Calculated properties

yttrium copper selenide Y3CuSe6 (space group P2_1/m, monoclinic) by r2SCAN -> minimum copper–selenium bond distance d_min 2.38 Å, smallest selenium–selenium separation d_min 2.50 Å, minimum yttrium–selenium bond distance d_min 2.78 Å
sodium palladium germanide NaPd2Ge2 (space group I4/mmm, tetragonal) by r2SCAN -> absorptive part of the interband relative permittivity at 3 eV 7.0, absorptive part of the interband relative permittivity at 5 eV 5.4
Cs2NaLuAt6 (space group Fm-3m, cubic) by r2SCAN+rVV10 -> mean Cs Bader volume 45.1 Å^3, mean Na Bader volume 9.6 Å^3, mean Lu Bader volume 15.8 Å^3, mean At Bader volume 59.0 Å^3
Nb2Co2Pd (space group P4/mbm) by r2SCAN -> cell volume per atom 14.2 Å³/atom